formula, space group, case, method, remark, E_form [eV]
Sn3GeSi8, "Cm, No. 8", "neutral silicon monovacancy (VSi) (site 1 of 8), 36-atom cell, from the pure elements", MACE-MPA-0 (machine-learned potential), -, 1.39
InGaO3, "R3c, No. 161", "neutral gallium-on-indium antisite (GaIn), 40-atom cell, from the pure elements", r2SCAN, -, -0.33
TiZr2N3, P-3m1, "neutral N vacancy (next to 6 Zr), 24-atom cell, from the pure elements", optB88-vdW, doubtful: it includes the strain energy of another functional's geometry, 3.76
ordered Hf0.75Zr0.25O2, "Pmm2, No. 25", "neutral oxygen monovacancy (VO) (site 6 of 6), 24-atom cell, from the pure elements", rSCAN, doubtful: it includes the strain energy of another functional's geometry, 6.78
NaSnP, "P6_3mc, No. 186", "neutral sodium monovacancy (VNa), 24-atom cell, from the pure elements", MACE-MPA-0 (machine-learned potential), -, 1.14
ScIn2GaO6, "R3, No. 146", "neutral gallium-on-indium antisite (GaIn) (site 2 of 2), 40-atom cell, from the pure elements", PET-OMat-S (machine-learned potential), -, -0.26
hexagonal GeO2, -, "neutral germanium monovacancy (VGe), 27-atom cell, Ge-rich", SevenNet-0+D3(BJ) (machine-learned potential), -, 11.81
Zr5Al2C3, "C2/m, No. 12", "neutral aluminum monovacancy (VAl), 30-atom cell, from the pure elements", PET-OMat-S (machine-learned potential), -, 2.18